First-principles data

compound & system & functional & remark & ω$_{harm}$ [cm⁻¹] & harmonic freq. (deuterated, H → D) [cm⁻¹] \\
\hline
SiO$_{2}$ (amorphous, surface OH: 4.1 nm⁻²) & band of the Hf-N stretch of N bonded to two C and Hf (mixed with the rock of CH3 bonded to N; symmetric N-C stretch of CH3 bonded to N; the higher in wavenumber of 2 such; one mode per cell) at the reacting site before the step O-H* + O-Hf(C5H5)(NMe2)2* → (O)2Hf(C5H5)(NMe2)* + HNMe2 (earlier: HfCp(NMe2)3 binds at O-H and loses NMe2 as HNMe2), cell area 1.5 nm² & r2SCAN+rVV10 & such values missed their lab check in r2SCAN+rVV10; one small patch, and a learned potential made the glass & 552 & 488 \\